Calculated properties

The (100) surface of Cu3In2AlO6 (space group C2/m) (14.1 Å film) was studied in GGA-PBEsol, where its computed minimum direct band gap equals 0.158 eV.
SiC (space group I4/mmm) (under +2% of biaxial strain in the (001) plane) was studied in r²SCAN (remark: doubtful), where its DOS within ~0.4 eV of E_F equals 0.110 states/eV per atom.
The (100) surface of Zr4TiC5 (space group C2/m) (9.5 Å film) was studied in r²SCAN, where its work function equals 3.47 eV.
orthorhombic indium monochloride (InCl) (space group Cmcm, #63) was studied in GGA-PBE, where its computed bandgap energy equals 1.41 eV.
A neutral native S interstitial in trigonal ordered Hf₀.₅Zr₀.₅S₂ (space group P-3m1, #164) (36-atom supercell) was studied in PBE+D3(BJ), where its largest displacement magnitude among host-lattice atoms equals 1.038 Å.
Within GGA-PBEsol, the (001) surface of GeSiN2O (space group P21) (14.4 Å film) is found to have a computed bandgap energy of 2.76 eV.
Li2BaMgAsPO8 (space group P3) was studied in PBE0@PBE, where its computed largest gap near E_F equals 7.118 eV and its computed HOMO-LUMO gap equals 7.118 eV.
Within PBE+D3(BJ), a sheet of TlGaSeTe (space group R3m) (2 layers) is found to have an average nearest-neighbor distance of 2.662 Å, an out-of-plane distance between the outermost atoms of 13.65 Å and a mean interlayer distance of 8.345 Å.